Calculated properties

## oxygen vacancy with an added fluorine atom near the interface of orthorhombic Hf0.5Zr0.5O2(100) deposited on amorphous SiO2, 0.3 Å into the orthorhombic Hf0.5Zr0.5O2 from interface 2
DFT-r2SCAN results
remark: one site in one model; the defect moves or rebonds away from this site; includes a wider rearrangement of the stack; not checked against measurements
binding energy (positive if bound) relative to interstitial F 5.9 Å into the amorphous SiO2 (Fermi level at the VBM of orthorhombic Hf0.5Zr0.5O2): 2.25 eV
binding energy (positive if bound) relative to interstitial F 5.9 Å into the amorphous SiO2 (Fermi level at mid-gap of orthorhombic Hf0.5Zr0.5O2): 2.25 eV
binding energy (positive if bound) relative to interstitial F 5.9 Å into the amorphous SiO2 (Fermi level at the CBM of orthorhombic Hf0.5Zr0.5O2): -0.57 eV

## an N dangling bond (backed by two Si) with added F near the interface of nitrided SiO2 on Si0.75Ge0.25(110) strained to Si, 0.2 Å into the Si0.75Ge0.25 from interface 2
DFT-r2SCAN results
remark: one site in one model; the defect moves or rebonds away from this site; the site was built around H, so may be tight; a lower structure may be missing; not checked against measurements
binding energy (positive if bound) relative to interstitial F 5.9 Å into the amorphous SiO2 (Fermi level at the VBM of Si0.75Ge0.25): -2.44 eV
binding energy (positive if bound) relative to interstitial F 5.9 Å into the amorphous SiO2 (Fermi level at mid-gap of Si0.75Ge0.25): -2.59 eV
binding energy (positive if bound) relative to interstitial F 5.9 Å into the amorphous SiO2 (Fermi level at the CBM of Si0.75Ge0.25): -2.87 eV